LuMoN3 (space group C2/c) / r²SCAN / static permittivity ε_s in the screened Coulomb potential of a point charge: 17.0
Zn3Al2Sb2Te3 (space group C2, #5) / r2SCAN+rVV10 / static permittivity ε_s in the screened Coulomb potential of a point charge: 11.2
Zr8ON10 (space group R-3m, #166) / r²SCAN / static permittivity ε_s in the screened Coulomb potential of a point charge: 69.5
BaBeTe2 (space group I4/mcm, #140) / r2SCAN+rVV10 / static permittivity ε_s in the screened Coulomb potential of a point charge: 12.9